{"formula": "CoPt2Ni3", "sg": "P-3m1", "case": "(10-10) surface, 4.6 Å film", "xc": "PBEsol", "electronic DOS in a window of about ±0.2 eV centered on the Fermi energy [states/eV per atom]": 1.623, "spin polarization near the Fermi level [%]": -67.78, "maximum atom-resolved spin moment [μ_B]": 2.014}
{"formula": "(100) Sc3Se2S surface", "sg": "Immm", "case": "7.5 Å slab", "xc": "LDA", "electronic DOS in a window of about ±0.2 eV centered on the Fermi energy [states/eV per atom]": 0.691}
{"formula": "scandium zirconium selenide ScZrSe", "sg": "P4/nmm", "case": "(110) surface, 10.7 Å slab", "xc": "PBEsol", "electronic DOS in a window of about ±0.2 eV centered on the Fermi energy [states/eV per atom]": 0.902}
{"formula": "Nb-W compound Nb5W4", "sg": "I4/mmm", "case": "(100) surface, 9.7 Å slab", "xc": "vdW-DF3-opt1", "remark": "doubtful", "electronic DOS in a window of about ±0.2 eV centered on the Fermi energy [states/eV per atom]": 1.021}
{"formula": "La-Pd-Sn compound LaPdSn", "sg": "P-62m", "case": "(10-10) surface, 6.6 Å slab", "xc": "HSE06", "remark": "doubtful", "electronic DOS in a window of about ±0.2 eV centered on the Fermi energy [states/eV per atom]": 0.558}
{"formula": "MgCo5Ga4", "sg": "P4/mmm", "case": "(110) surface, 6.1 Å film", "xc": "HSE06", "electronic DOS in a window of about ±0.2 eV centered on the Fermi energy [states/eV per atom]": 0.222, "spin polarization near the Fermi level [%]": 26.55, "maximum atom-resolved spin moment [μ_B]": 1.740}
{"formula": "Pd-Au-Zn compound PdAu2Zn2", "sg": "R-3m", "case": "(0001) surface, 9.5 Å slab", "xc": "r²SCAN+SOC", "remark": "doubtful", "electronic DOS in a window of about ±0.2 eV centered on the Fermi energy [states/eV per atom]": 0.239}
{"formula": "Ni-Cu compound Ni4Cu5", "sg": "I4/mmm", "xc": "r²SCAN+rVV10", "electronic DOS in a window of about ±0.2 eV centered on the Fermi energy [states/eV per atom]": 0.756, "spin polarization near the Fermi level [%]": -54.17, "maximum atom-resolved spin moment [μ_B]": 0.483}